a 6-atom Pd cluster on θ-TaN(0001), with a full layer of NH in the places of the next N, unreacted with the surface by r2SCAN+rVV10 (remark: this method missed its lab check; a lower flat form between the capping groups may have been missed; a larger cell may hold a lower, longer shape; the program warned about an electronic state; the slab's magnetism may be an artefact; an idealized termination) -> energy difference between heaped or upright and flat-lying structures (former minus latter) -1.84 eV
the reaction CoH(PF3)4* → CoH(PF3)3* + PF3* on Co/Si-terminated CoSi(100) precovered with 2.6 PF3 per nm², 1.56 nm² cell by harmonic transition-state theory on RPBE//rev-vdW-DF2 (remark: any barrier to entering the layer is left out; an earlier saddle may be higher; may be too fast, as any rise to the separated fragments isn't counted) -> log10 of the reactive uptake coefficient at 300 °C, excluding site blocking by the layer -16.3
adsorbate-free β-Si<sub>3</sub>N<sub>4</sub>(0001), Cl atom (in Cl2Si; bonded to Si, and to Si of the surface) of the adsorbed product of the step SiCl3* → SiCl2* + Cl* (earlier: Si2Cl6 dissociates at its bond to SiCl3; SiCl3 = trichlorosilyl), θ = 0.67 nm⁻² by r2SCAN+rVV10 (remark: the surface is metastable, as it has a lower form; the product may have lower forms) -> Cl–Si bond length 2.31 Å, bond length between adsorbate Cl and surface Si 2.17 Å, height z (z = 0 at the top heavy atom of the adsorbate-free surface) 1.5 Å
Si<sub>0.5</sub>Ge<sub>0.5</sub>(100) with Si–OH and Ge–H on each Si–Ge dimer, placed on alternate sides of the dimer row, reaction O-H* + InMe3 → O-InMe2* + CH4 (first ligand exchange), lateral cell area of 1.22 nm² by ωB97M-V//r2SCAN+rVV10 (remark: not checked against measurements; one random arrangement of the alloy) -> reactant adsorption energy (negative if bound) -1.06 eV, energy of the separated products relative to the separated reactants -1.49 eV, energy of reaction from isolated reactants to adsorbed products, before any product desorbs -1.59 eV, desorption energy E<sub>des</sub> (gaseous product) 0.10 eV
a-InGaZnO (In:Ga:Zn = 1:2:1), O atom (bonded to 2 In, 1 Ga and 1 Zn; to 2 In and 1 Ga without the defect; 3.29 Å from the defect) at interstitial H (charge -1; as a hydroxyl; nearest metals Ga at 2.3 Å, Ga at 2.4 Å, In at 2.5 Å, Ga at 2.6 Å and In at 2.9 Å) by r²SCAN (remark: not checked against measurements; a learned potential made the glass; metals trap two of the electrons, and in HSE06 such forms are almost never as stable as charge +1; includes a lasting rearrangement of the glass; without the cell's charged background, about 0.2 eV higher per unit of positive charge; with the core hole its sign may differ) -> initial-state O 1s core-level binding energy shift relative to the O average in the defect-free film 0.21 eV, initial-state O 1s core-level binding energy shift relative to the same atom in the defect-free structure -0.29 eV
ruthenium-doped 2H-MoSe<sub>2</sub> (P63/mmc) at a doping level of 6.7×10²⁰ atoms/cm³ (4.17% Mo-site substitution), bulk van der Waals crystal, ordered neutral dopants, lattice fixed at undoped-host r2SCAN+rVV10 values, mm2 (C2v) site, without spin-orbit coupling by HSE06 on r2SCAN+rVV10 geometries (remark: not checked against measurements; another form is close in energy, and other methods may prefer it) -> energy of the conduction valley at 0.25 of the way from K to H relative to the band edge in the undoped host 0.171 eV, undoped-host depth of the valence-band extremum at K below the valence-band edge 0.272 eV
hydroxyl-covered monoclinic HfO<sub>2</sub>(-111) with OH densities of 2.3 nm⁻² (terminal) and 2.3 nm⁻² (bridging), Hf atom (bonded to 10 C and 2 Cl, and to O of the surface) of intact adsorbed HfCp2Cl2, θ = 0.76 nm⁻² by r2SCAN on r2SCAN+rVV10 geometries -> Hf Bader charge (ground state) 2.27 e, q<sub>Bader</sub>(Hf) with the core hole (hole charge included) 2.16 e, screening electrons gained by the adsorbate with the core hole (Bader count, which overstates charge transfer) 0.18
α-AlF<sub>3</sub>(11-20), reaction Al(HCOO)3* → Al vacancy + Al(HCOO)3(g) at a top Al atom (originally bonded to 5 F), A = 1.39 nm² per surface cell by ωB97M-V//r2SCAN+rVV10 (remark: not checked against measurements; a state may be metastable) -> etch product desorption energy 6.10 eV